Computed values

Crystal	Space group	System	Method	Remark	Result
CoCuSn2	P-3m1	(10-10) surface, 3.4 Å film	PBE	doubtful: it includes the strain energy of another functional's geometry	surface energy 0.99 J/m2
Hf₄S₅Se₃	Cm	-	r²SCAN+D3(BJ)	-	mean spacing of the layers 6.034 Å